{"formula": "F-covered monoclinic ZrO2(-111), 18.0 F atoms/nm²", "case": "reaction Zr* + F* + H2(g) → ZrH* + HF(g) at a top Zr atom (originally bonded to 6 F; already out on the surface, 6.4 Å from its lattice site), in a rebuilt form of the surface, 1.33 nm² cell", "xc": "HSE06-D3(BJ)//r2SCAN+rVV10", "remark": "not checked against measurements; includes a rearrangement of the surface; the surface has many rebuilt forms, and lower ones may exist; the surface is metastable, as it has a lower form", "reaction energy of the ligand uptake step [eV]": 2.05}
{"formula": "CaF2(111) facet", "case": "reaction Ca* + F* + C2H6(g) → Ca(C2H5)* + HF(g) at a top Ca atom (originally bonded to 7 F), 1.52 nm² cell", "xc": "r2SCAN+rVV10", "remark": "not checked against measurements", "reaction energy of the ligand uptake step [eV]": 3.34}
{"formula": "fluorinated bixbyite Y2O3(111), with 3.1 F per nm²", "case": "reaction Y(NMe2)2* + F* + HNMe2(g) → Y(NMe2)3* + HF(g) at a top Y atom (originally bonded to 3 O and 3 F), 1.94 nm² cell", "xc": "HSE06-D3(BJ)//r2SCAN+rVV10", "remark": "not checked against measurements; a state may be metastable", "reaction energy of the ligand uptake step [eV]": 2.26}
{"formula": "amorphous-state ZrF4", "case": "reaction Zr* + F* + SiBr4(g) → ZrBr* + SiFBr3(g) at a top Zr atom (originally bonded to 6 F), 1.39 nm² cell", "xc": "HSE06-D3(BJ)//r2SCAN+rVV10", "remark": "not checked against measurements; one site of one small amorphous model", "reaction energy of the ligand uptake step [eV]": -0.26}
{"formula": "CuCl(110) facet", "case": "reaction Cu* + Cl* + CH3OH(g) → Cu(OCH3)* + HCl(g) at a top Cu atom (originally bonded to 3 Cl), 1.60 nm² cell", "xc": "r2SCAN+rVV10", "remark": "not checked against measurements; the whole slab distorted, so it may not be the real surface", "reaction energy of the ligand uptake step [eV]": 0.92}
{"formula": "(111)-oriented β-PbF2 surface", "case": "reaction PbH* + F* + H2(g) → PbH2* + HF(g) at a top Pb atom (originally bonded to 7 F), 1.35 nm² cell", "xc": "rev-vdW-DF2//r2SCAN+rVV10", "remark": "not checked against measurements; a state may be metastable; may include a rearrangement of the surface", "reaction energy of the ligand uptake step [eV]": 1.42}
{"formula": "hexacoordinate site on the (01-12) face of GaF3", "case": "reaction GaBr* + F* + SiBr4(g) → GaBr2* + SiFBr3(g) at a top Ga atom (originally bonded to 6 F), 2.01 nm² cell", "xc": "RPBE//r2SCAN+rVV10", "remark": "not checked against measurements; a state may be metastable", "reaction energy of the ligand uptake step [eV]": -0.08}
{"formula": "β-Si3N4(0001) at a coverage of 6.0 F nm⁻² plus 6.0 NH nm⁻²", "case": "reaction Si* + F* + HBr(g) → SiBr* + HF(g) at a top Si atom (originally bonded to 3 N and 1 F), 1.50 nm² cell", "xc": "r2SCAN+rVV10", "remark": "not checked against measurements", "reaction energy of the ligand uptake step [eV]": 0.73}
{"formula": "α-phase PdCl2(110)", "case": "reaction Pd* + Cl* + H2O(g) → Pd(OH)* + HCl(g) at a top Pd atom (originally bonded to 4 Cl), 1.55 nm² cell", "xc": "rev-vdW-DF2//r2SCAN+rVV10", "remark": "not checked against measurements", "reaction energy of the ligand uptake step [eV]": 0.78}
{"formula": "fluorinated α-Al2O3 (0001) surface with an F coverage of 10.2 nm⁻²", "case": "reaction Al* + F* + CH3OH(g) → Al(OCH3)* + HF(g) at a top Al atom (originally bonded to 3 F and 3 O), in a rebuilt form of the surface, 1.37 nm² cell", "xc": "r2SCAN+rVV10", "remark": "not checked against measurements; the surface has many rebuilt forms, and lower ones may exist", "reaction energy of the ligand uptake step [eV]": -0.50}
{"formula": "clean bixbyite Sc2O3(111)", "case": "reaction Sc(CF3COO)2* + CF3COOH(g) → Sc(CF3COO)3* + H* (on O) at a top Sc atom (originally bonded to 5 O), 1.67 nm² cell", "xc": "RPBE//r2SCAN+rVV10", "remark": "not checked against measurements; a state may be metastable", "reaction energy of the ligand uptake step [eV]": -1.05}
{"formula": "β-ZrF4(100) carrying one extra ZrF4 formula unit", "case": "reaction ZrBr* + F* + SiBr4(g) → ZrBr2* + SiFBr3(g) at the added Zr atom (originally bonded to 6 F), 1.54 nm² cell", "xc": "HSE06-D3(BJ)//r2SCAN+rVV10", "remark": "not checked against measurements", "reaction energy of the ligand uptake step [eV]": -0.16}
{"formula": "SnF4(001)", "case": "reaction Sn(C2H5)2* + F* + C2H6(g) → Sn(C2H5)3* + HF(g) at a top Sn atom (originally bonded to 6 F), 1.65 nm² cell", "xc": "HSE06-D3(BJ)//r2SCAN+rVV10", "remark": "not checked against measurements; a state may be metastable", "reaction energy of the ligand uptake step [eV]": 1.73}
{"formula": "pristine α-Fe2O3(01-12)", "case": "reaction Fe(OCH3)* + CH3OH(g) → Fe(OCH3)2* + H* (on O) at a top Fe atom (originally bonded to 5 O), 1.35 nm² cell", "xc": "rev-vdW-DF2//r2SCAN+rVV10", "remark": "not checked against measurements", "reaction energy of the ligand uptake step [eV]": -0.56}
{"formula": "pristine CaO(100) surface", "case": "reaction Ca(HCOO)* + HCOOH(g) → Ca(HCOO)2* + H* (on O) at a top Ca atom (originally bonded to 5 O), 1.37 nm² cell", "xc": "rev-vdW-DF2//r2SCAN+rVV10", "remark": "not checked against measurements; a state may be metastable", "reaction energy of the ligand uptake step [eV]": -1.76}
{"formula": "ZnF2(110) facet", "case": "reaction Zn(OH)* + F* + H2O(g) → Zn(OH)2* + HF(g) at a top Zn atom (originally bonded to 5 F), 1.65 nm² cell", "xc": "r2SCAN+rVV10", "remark": "not checked against measurements", "reaction energy of the ligand uptake step [eV]": 0.14}
{"formula": "chlorinated monoclinic HfO2(-111), with 9.2 Cl per nm²", "case": "reaction Hf* + Cl* + H2O(g) → Hf(OH)* + HCl(g) at a top Hf atom (originally bonded to 4 O and 3 Cl), 1.31 nm² cell", "xc": "ωB97M-V//r2SCAN+rVV10", "remark": "not checked against measurements; a state may be metastable; includes the strain of a crowded layer; may include a rearrangement of the surface", "reaction energy of the ligand uptake step [eV]": -1.12}
{"formula": "Cl-covered GaN(0001) having three Cl atoms for each four uppermost Ga", "case": "reaction Ga* + Cl* + HI(g) → GaI* + HCl(g) at a top Ga atom (originally bonded to 3 N and 2 Cl), 1.05 nm² cell", "xc": "ωB97M-V//r2SCAN+rVV10", "remark": "not checked against measurements; the polar slab has an unscreened field", "reaction energy of the ligand uptake step [eV]": -0.27}
{"formula": "amorphous-state AlF3", "case": "reaction Al* + TMEDA(g) → Al(TMEDA)* (TMEDA = tetramethylethylenediamine) at a top Al atom (originally bonded to 5 F), 1.39 nm² cell", "xc": "rev-vdW-DF2//r2SCAN+rVV10", "remark": "not checked against measurements; a state may be metastable; one site of one small amorphous model", "reaction energy of the ligand uptake step [eV]": -1.88}
{"formula": "MnCl2(10-14) facet", "case": "reaction MnBr* + Cl* + HBr(g) → MnBr2* + HCl(g) at a top Mn atom (originally bonded to 5 Cl), 1.58 nm² cell", "xc": "r2SCAN+rVV10", "remark": "not checked against measurements", "reaction energy of the ligand uptake step [eV]": -0.10}
{"formula": "bare rutile TiO2(110)", "case": "reaction Ti(Me2amd)* + H(Me2amd)(g) → Ti(Me2amd)2* + H* (on O) (Me2amd = N,N'-dimethylacetamidinate) at a top Ti atom (originally bonded to 5 O), 1.15 nm² cell", "xc": "ωB97M-V//r2SCAN+rVV10", "remark": "not checked against measurements; a state may be metastable; crowded by its periodic images; sensitive to the slab's thickness", "reaction energy of the ligand uptake step [eV]": -0.40}
{"formula": "amorphous HfOF2", "case": "reaction Hf* + F* + Sn(acac)2(g) → Hf(acac)* + SnF(acac)(g) at a top Hf atom (originally bonded to 6 F), 1.39 nm² cell", "xc": "r2SCAN+rVV10", "remark": "not checked against measurements; one site of one small amorphous model", "reaction energy of the ligand uptake step [eV]": -0.86}
{"formula": "CoCl2(10-14) plus one CoCl2 unit", "case": "reaction Co* + Cl* + C2H6(g) → Co(C2H5)* + HCl(g) at the added Co atom (originally bonded to 4 Cl), 1.49 nm² cell", "xc": "r2SCAN+rVV10", "remark": "not checked against measurements; another spin state is close in energy", "reaction energy of the ligand uptake step [eV]": 1.63}
{"formula": "SrF2(111) facet", "case": "reaction Sr(C2H5)* + F* + Zn(C2H5)2(g) → Sr(C2H5)2* + ZnF(C2H5)(g) at a top Sr atom (originally bonded to 7 F), 1.29 nm² cell", "xc": "r2SCAN+rVV10", "remark": "not checked against measurements", "reaction energy of the ligand uptake step [eV]": 1.99}